compound & case & functional & remark & ⁷⁵As A-tensor principal value closest to zero [MHz] & intermediate-magnitude principal value of the ⁷⁵As hyperfine tensor [MHz] & largest-magnitude principal value of the ⁷⁵As hyperfine tensor [MHz] \\
\hline
GaAs & As–Ga defect pair (As$_{\mathrm{Ga}}$–Ga$_{\mathrm{As}}$), charge -1, spin 1/2, about C3v symmetry, nucleus: As with 3 Ga at 2.46 Å and 1 As at 2.52 Å, with the most spin, mean of 3 alike & HSE & this charge is never the stable one; the isotropic part lacks core polarization; in a test radical the isotropic part was over 25% off the all-electron value & 223 & 226 & 361 \\